| crystal | symmetry | system | method | remark | result |
|---|---|---|---|---|---|
| BaNiGe | P4/nmm | - | GGA-PBEsol | without LO-TO splitting | highest Γ-point phonon frequency 253 cm⁻¹ |
| Ba2SrCa | P4mm | - | r²SCAN | - | lattice parameter a 4.974 Å; cell length c 9.241 Å |
| NaSrBi | - | (10-10) film, about 7 Å thick (on the ordered crystal's own axes) | EV93 | - | calculated bandgap 0.2 eV |
| rhombohedral potassium niobate | - | - | SevenNet-0+D3(BJ) (machine-learned potential) | - | G_VRH 30.17 GPa; Hill-averaged Young's modulus 83.68 GPa; Hill-averaged Poisson ratio 0.387; longitudinal wave speed c_L in a polycrystal 6.040 km/s; polycrystalline shear wave velocity 2.595 km/s; θ_D^el 368.1 K |